{"compound": "amorphous SiO₂ with 4.1 OH/nm²", "system": "reaction O-H* + Hf(NEtMe)4 → O-Hf(NEtMe)3* + HNEtMe (Hf(NEtMe)4 = tetrakis(ethylmethylamido)hafnium) at a full inhibitor layer of (dimethylamino)trimethylsilane (bound by SiMe3(NMe2) + H* → SiC3H9* + C2H7N; 2.8 per nm²), supercell area of 1.45 nm²", "method": "ωB97M-V//r²SCAN+rVV10", "remark": "not checked against measurements; one patch of a glass that a learned potential made; the separated products may be too high; the slab has a lower form", "reaction energy from the separated reactants to the separated products [eV]": -0.06}
{"compound": "β-Si3N4(0001) with 6.0 OH and 6.0 NH per nm²", "system": "reaction Ru(PhEt)(Et-chd) → Ru(PhEt)* + Et-chd (Ru(PhEt)(Et-chd) = (1-ethyl-1,4-cyclohexadiene)(ethylbenzene)ruthenium), 1.50 nm² cell", "method": "ωB97M-V//r²SCAN+rVV10", "remark": "not checked against measurements; the slab has a lower form", "reaction energy from the separated reactants to the separated products [eV]": 2.01}
{"compound": "bare W(110) surface", "system": "reaction MoCl5 → MoCl4* + Cl* at a full inhibitor layer of diethyl sulfide (bound by Et2S → C2H5S* + C2H5*; 2.7 per nm²), less one molecule per cell,, supercell area of 1.48 nm²", "method": "rev-vdW-DF2//r²SCAN+rVV10", "remark": "not checked against measurements; the inhibitors move aside, over an unknown barrier", "reaction energy to the adsorbed products, relative to the separated reactants [eV]": -5.21}
{"compound": "reaction Ti(Cp)* → Ti* + (Cp)* on Si-terminated C49-TiSi2(021) (axes a < c < b)", "method": "optB88-vdW//rev-vdW-DF2", "remark": "this method puts whole depositions too far uphill", "ΔE of reaction with adsorbates at infinite separation [eV]": 1.97}
{"compound": "2×1 reconstruction of Si(100) with one OH and one H coadsorbed on each dimer and OH at the same end of every dimer in a row", "system": "reaction O-H* + MoO2Cl2 → O-MoOCl2(OH)*, supercell area of 1.18 nm²", "method": "optB88-vdW//r²SCAN+rVV10", "remark": "not checked against measurements", "reaction energy to the adsorbed products, relative to the separated reactants [eV]": -0.95}
{"compound": "the reaction RuH2(PF3)4* → RuH2(PF3)3* + PF3* on Ru/Si-terminated CsCl-type RuSi(110)", "method": "rev-vdW-DF2", "remark": "this method puts whole depositions too far uphill", "ΔE of reaction with adsorbates at infinite separation [eV]": -2.18}
{"compound": "amorphous hydrogenated silicon carbide (a-SiC:H) containing 42 at.% hydrogen (Si₄₀C₄₄H₆₀ model)", "system": "reaction Si-CH3 + HF → Si-F + CH4 of one molecule with one Si-CH3 bond, minimum over the sampled bonds of this type", "method": "r²SCAN+rVV10", "remark": "this method missed its lab check on reaction energies; the glass is a bond-switching model", "reaction energy (relative to the gas-phase molecule and pristine glass, by-product in the gas phase, negative if exothermic) [eV]": -1.87}
{"compound": "scission of surface-bound CH₂NH₂ into surface-bound CH₂ and NH₂ on Mo(110)", "method": "r²SCAN+rVV10//rev-vdW-DF2", "remark": "not checked against measurements", "ΔE of reaction with adsorbates at infinite separation [eV]": -1.02}
{"compound": "H atom transfer from adsorbed CH₃CH₂CH₂N(CH₃)CH₃ to the Al-terminated θ-CuAl₂(001) surface, leaving CH₃CHCH₂N(CH₃)CH₃*", "method": "optB88-vdW//rev-vdW-DF2", "remark": "not checked against measurements", "ΔE of reaction with adsorbates at infinite separation [eV]": -0.07}
{"compound": "amorphous HfO₂ with 6.7 OH/nm²", "system": "reaction Hf(NMe2)4 → HfC8H24N4(H)* (in which the surface's O-H bond parts, with what it took from the surface in brackets; Hf(NMe2)4 = tetrakis(dimethylamido)hafnium) at a full inhibitor layer of pivalic acid (bound by tBuCOOH + OH* → C5H9O2* + H2O; 3.3 per nm²), supercell area of 1.19 nm²", "method": "HSE06-D3(BJ)//r²SCAN+rVV10", "remark": "not checked against measurements; a product has no bond to the surface, and might desorb; one patch of a glass that a learned potential made", "reaction energy to the adsorbed products, relative to the separated reactants [eV]": 0.61}
{"compound": "GeS₂ in the amorphous state", "system": "reaction Ge-S + H2O → Ge-OH + H-S of one molecule with one Ge-S bond, minimum over the sampled bonds of this type", "method": "r²SCAN on r²SCAN+rVV10 geometries", "remark": "the same calculation in r2SCAN+rVV10 missed its lab check on reaction energies; a learned potential made the glass; the attacked bond doesn't fully break", "reaction energy ΔE referenced to the isolated molecule and the bare glass, negative if favorable [eV]": -0.65}
{"compound": "scission of surface-bound CHCCH into surface-bound CHC and CH on Cu(111)", "method": "rev-vdW-DF2", "remark": "not checked against measurements", "ΔE of reaction with adsorbates at infinite separation [eV]": 1.09}
{"compound": "conversion of the ring substituent C(CH₃)₂ to C(CH₂)(CH₃) in adsorbed cyclo[C(C(CH₃)₂)CHCHC(CH₃)CHCH] by O*, with formation of OH*, on Ru(101̄1)", "method": "optB88-vdW//rev-vdW-DF2", "remark": "not checked against measurements", "ΔE of reaction with adsorbates at infinite separation [eV]": 0.03}
{"compound": "reaction Rh(acac)2* → Rh(acac)* + acac* on Al/Rh-terminated RhAl(110)", "system": "acac: acetylacetonate", "method": "rev-vdW-DF2", "remark": "this method puts whole depositions too far uphill", "ΔE of reaction with adsorbates at infinite separation [eV]": -0.44}
{"compound": "hydroxylated β-Ga2O3(010), with 5.8 terminal OH and 5.8 bridging OH per nm²", "system": "reaction O-H* + InMe2(dmp) → O-InMe(dmp)* + CH4 (first ligand exchange; dmp = 3-dimethylaminopropyl), 1.37 nm² cell", "method": "HSE06-D3(BJ)//r²SCAN+rVV10", "remark": "not checked against measurements; other bonds change too", "reaction energy from separated reactants to separated products [eV]": -1.63, "energy of reaction from isolated reactants to adsorbed products, before any product desorbs [eV]": -1.85, "ΔE_des of the gaseous product [eV]": 0.22}
{"compound": "the reaction CHC* + O* → C2* + OH* on Rh(211)", "method": "rev-vdW-DF2", "remark": "not checked against measurements", "ΔE of reaction with adsorbates at infinite separation [eV]": 0.28}
{"compound": "Al(CH₃)₃* → Al(CH₃)₂* + CH₃* reaction on aluminum-terminated γ-TiAl(110)", "method": "RPBE//rev-vdW-DF2", "remark": "this method puts whole depositions too far uphill", "ΔE of reaction with adsorbates at infinite separation [eV]": -0.05}
{"compound": "amorphous Ta2O5 with 4.7 OH per nm²", "system": "reaction O-H* + HfCp(NMe2)3 → O-Hf(C5H5)(NMe2)2* + HNMe2 (HfCp(NMe2)3 = (cyclopentadienyl)tris(dimethylamido)hafnium), 1.27 nm² cell", "method": "optB88-vdW//r²SCAN+rVV10", "remark": "not checked against measurements; one patch of a glass that a learned potential made; the slab has a lower form", "reaction energy to the adsorbed products, relative to the separated reactants [eV]": -2.81, "reaction energy from the separated reactants to the separated products [eV]": -1.82, "reaction energy between isolated reactants and isolated products, surface annealed [eV]": -1.93, "gaseous product desorption energy [eV]": 0.99}
{"compound": "amorphous Al₂O₃ with 7.2 OH/nm²", "system": "reaction O-H* + Mo(NMe2)4 → O-Mo(NMe2)3* + HNMe2 (Mo(NMe2)4 = tetrakis(dimethylamido)molybdenum) at a full inhibitor layer of bis(dimethylamino)dimethylsilane (bound by SiMe2(NMe2)2 + H* → SiC4H12N* + C2H7N; 1.8 per nm²), supercell area of 1.11 nm²", "method": "r²SCAN+rVV10", "remark": "not checked against measurements; its electronic state is in doubt; one patch of a glass that a learned potential made; the slab has a lower form", "reaction energy to the adsorbed products, relative to the separated reactants [eV]": 0.02}
{"compound": "hydrogen-passivated silicon (001) 2×1 surface with one buried C atom just under the reaction site", "system": "reaction BH3(g) + H* → BH2* + H2(g) (exchange with a surface group; the two bonds swap partners) at a surface Si atom, surface supercell of 2.36 nm²", "method": "HSE06-D3(BJ)//r²SCAN+rVV10", "remark": "not checked against measurements", "reaction energy from separated reactants to separated products [eV]": -0.29, "energy of reaction from isolated reactants to adsorbed products, before any product desorbs [eV]": -0.29, "ΔE_des of the gaseous product [eV]": 0.01}
{"compound": "*CNC(CH₃)NCHO → *CHNC(CH₃)NC + *O over Ir(111)", "method": "optB88-vdW//rev-vdW-DF2", "remark": "not checked against measurements", "ΔE of reaction with adsorbates at infinite separation [eV]": 0.23}
{"compound": "MoO₂Cl_ads → MoO₂_ads + Cl_ads on silicon-terminated tetragonal MoSi₂(112)", "method": "r²SCAN+rVV10//rev-vdW-DF2", "remark": "this method puts whole depositions too far uphill; the surface itself rearranges", "ΔE of reaction with adsorbates at infinite separation [eV]": -0.41}
{"compound": "Si₂₂C₂₂O₃₃H₆₆ supercell representing low-k OSG (SiCOH) with one terminal methyl per Si", "system": "reaction Si-O + HCl → Si-Cl + H-O of one molecule with one Si-O bond, single site chosen for low product energy, bond length: 1.65 Å, attacked Si coordination: 3 O + 1 C, leaving O coordination: 2 Si, bond angle at that O: 128°", "method": "r²SCAN on r²SCAN+rVV10 geometries", "remark": "the same calculation in r2SCAN+rVV10 missed its lab check on reaction energies; the glass is a bond-switching model", "reaction energy ΔE referenced to the isolated molecule and the bare glass, negative if favorable [eV]": -0.12}
{"compound": "CH₃C(CH₂)CH₃* → CH₃C(CH₂)CH₂* + H* on the Al-terminated RuAl(100) surface", "method": "optB88-vdW//rev-vdW-DF2", "remark": "not checked against measurements", "ΔE of reaction with adsorbates at infinite separation [eV]": -0.26}